First-principles data

Task: estimate the r2SCAN+rVV10 result for the Cu3Te2O6Br2 homobilayer (remark: this method failed a lab check: normal stiffness).
Answer: normal stiffness 41.4 GPa/nm

Q: What does a dielectric-dependent hybrid with spin–orbit coupling give for the interface of NaTaO3 with YScO3 on a (001) SrTiO3 substrate?
A: The hole barrier from the first layer into the second is -0.290 eV, the computed first layer's gap is 4.45 eV and the computed second layer's gap is 6.84 eV.

Q: What does r2SCAN meta-GGA give for Zr5GaSn3 (space group P63/mcm, #193)?
A: The shear modulus is 75 GPa and the Young's modulus is 186 GPa.

Task: estimate the r2SCAN+rVV10 result for P63/mmc MoSe2(0001) on Fm-3m LiF(100).
Answer: work of separation 0.294 J/m², shortest distance across 3.09 Å and interface dipole 0.432 eV

Q: What does r2SCAN+rVV10 give for R-3m KTbS2(0001) with a P4/mbm Nb3Si2(100) overlayer (remark: this method failed a lab check: work of separation)?
A: The work of separation is 0.439 J/m².

Q: What does HSE06 with spin–orbit coupling give for Al0.0625Ga0.9375N/In0.125Al0.875N on GaN(0001) (remark: this method failed a lab check: barrier for holes)?
A: The hole barrier from the first layer into the second is 0.423 eV.

Q: What does r2SCAN meta-GGA give for D019 Ti3In?
A: The energy of formation is -0.18 eV per atom.

Q: What does r2SCAN+rVV10 with HSE06 band edges give for Cmcm Y3Ge4(001)/Amm2 BaTiO3(010) (remark: this method failed a lab check: a barrier's change between two metals on one substrate)?
A: The electron barrier is 0.111 eV and the hole barrier is 3.40 eV.

Q: What does r2SCAN with HSE06 band edges give for Mg on CdSe(10-10) (remark: this method failed a lab check: a barrier's change between two contacts on one III–V crystal; this method failed a lab check: a barrier's change between two nitrides or other such compounds on Si or Ge)?
A: The electron barrier is -0.503 eV and the hole barrier is 1.92 eV.

Task: estimate the r2SCAN+rVV10 with HSE06 band edges result for Fm-3m Pt(100)/I4/mmm Ca2ZnN2(001) (remark: this method failed a lab check: a barrier's change between two metals on one substrate).
Answer: electron barrier 0.930 eV and hole barrier 0.669 eV

Q: What does r2SCAN+rVV10 give for Fm-3m Co2FeSi(110) on P4132 Nb3Al2C(110)?
A: The work of separation is 3.68 J/m², the shortest distance across is 2.00 Å and the contact potential is 0.505 eV.

Q: What does r2SCAN meta-GGA give for a (101) slab of LiCu4 (space group I4/m, #87)?
A: The work function is 3.37 eV.